DFT results

MACE-MPA-0+D3(BJ) (machine-learned potential) run on thorium disulphide (Fm-3m), neutral thorium vacancy defect, 48-atom cell, S-rich finished: defect formation enthalpy ΔH_f = 3.27 eV
DFT-PBEsol run on CoAl2 (P4/mmm), neutral Al-on-Co antisite, 24-atom cell, Al-rich finished: defect formation enthalpy ΔH_f = 1.34 eV
SCAN run on CaRh2Al2 (P4/nmm), neutral rhodium vacancy defect (5-fold site), 30-atom cell, from the pure elements (remark: doubtful: it includes the strain energy of another functional's geometry) finished: defect formation enthalpy ΔH_f = 2.45 eV
MACE-MPA-0 (machine-learned potential) run on HBiSe2O6 (Cmc21), neutral Bi-on-Se antisite (site 2 of 2), 60-atom cell, from the pure elements (remark: doubtful: it includes the strain energy of another functional's geometry) finished: defect formation enthalpy ΔH_f = 0.32 eV